{"compound": "CuMgVO4", "space_group": "Cmcm, no. 63", "method": "r2SCAN", "mean linear expansion coefficient α at 100 K [ppm/K]": 7.1, "mean linear expansion coefficient α at 200 K [ppm/K]": 11.1, "mean linear expansion coefficient α at 300 K [ppm/K]": 12.9, "mean linear expansion coefficient α at 400 K [ppm/K]": 13.8, "mean linear expansion coefficient α at 500 K [ppm/K]": 14.3, "mean linear expansion coefficient α at 700 K [ppm/K]": 14.8}
{"compound": "Ga8As7P", "space_group": "F-43m", "method": "r2SCAN", "mean linear expansion coefficient α at 1000 K [ppm/K]": 7.1, "mean linear expansion coefficient α at 1300 K [ppm/K]": 7.2}
{"compound": "Zr3AlN", "space_group": "Cmcm, no. 63", "method": "r2SCAN", "mean linear expansion coefficient α at 1000 K [ppm/K]": 7.6, "mean linear expansion coefficient α at 1300 K [ppm/K]": 7.7}
{"compound": "SrV3O7", "space_group": "Pnma, no. 62", "method": "r2SCAN+U", "mean linear expansion coefficient α at 200 K [ppm/K]": 6.7, "mean linear expansion coefficient α at 300 K [ppm/K]": 8.5, "mean linear expansion coefficient α at 400 K [ppm/K]": 9.4, "mean linear expansion coefficient α at 500 K [ppm/K]": 9.8, "mean linear expansion coefficient α at 700 K [ppm/K]": 10.2}